RPA@PBEsol predicts that ScIrCoIn in F-43m, no. 216 (remark: doubtful: it includes the strain energy of another functional's geometry) has an energy of formation of -0.49 eV/atom.

rSCAN predicts that TiAl3 in P63/mmc, no. 194 has an energy of formation of -0.36 eV/atom. When TiAl3 (I4/mmm) is measured, the formation enthalpy is -34 kcal/mol.

PBEsol+D3 gives In2Ga2Te5Se in Cm, no. 8 (remark: doubtful: it includes the strain energy of another functional's geometry) an energy of formation of -0.28 eV/atom.

r²SCAN predicts that CuAl3P2Se2 in P-4m2 has an energy of formation of -0.74 eV/atom.

SOGGA predicts that K3AgTe in P63/m, no. 176 has an energy of formation of -0.45 eV/atom.

HSE predicts that InGaPSb in Pmm2, no. 25 has an energy of formation of -0.24 eV/atom.

GGA-PBEsol predicts that SiC3O8 in C2 has an energy of formation of -1.42 eV/atom.

r²SCAN predicts that L12 CrNi3 has an energy of formation of 0.02 eV/atom.

PET-MAD-S 1.6 (machine-learned potential) predicts that Mg2Y2ZnAu3 in I4mm, no. 107 has an energy of formation of -0.64 eV/atom.

optB86b-vdW gives Ta3Mo3Pt2 in R32, no. 155 an energy of formation of -0.31 eV/atom.

SevenNet-l3i5 (machine-learned potential) predicts that La2O2Te in P-3m1, no. 164 has an energy of formation of -2.96 eV/atom.

PET-MAD-S 1.6 (machine-learned potential) predicts that La2AgIn3 in P3m1 has an energy of formation of -0.63 eV/atom.

r2SCAN+rVV10 predicts that Hg4BeSe4Te in Imm2, no. 44 has an energy of formation of -0.27 eV/atom.

HSE gives TiNb2MoN4 in Pmm2 an energy of formation of -1.17 eV/atom.

r²SCAN predicts that Cs2PdF3Cl in Amm2, no. 38 has an energy of formation of -2.21 eV/atom.

mBEEF gives ZrTi2SnS8 in P2/m (remark: doubtful: it includes the strain energy of another functional's geometry) an energy of formation of -1.17 eV/atom.